Calculations on a surface Ru atom (bonded to 9 Ru, and to C and Ru of the adsorbate; level with the adsorbate-free surface's top heavy atom) beside reacted Ru(EtCp)2 (split into C14H16Ru (on Ru) and 2 × H (on Ru)) on clean Ru(0001) (surface coverage 0.99 nm⁻²) with r2SCAN+rVV10 (remark: other products may be lower) yield a smallest bond length d(Ru–Ru) of 2.61 angstrom, a maximum Ru–Ru bond length of 2.76 angstrom, a Ru–C(ads) bond length of 2.43 angstrom and a Ru–Ru_ads bond length of 2.92 angstrom.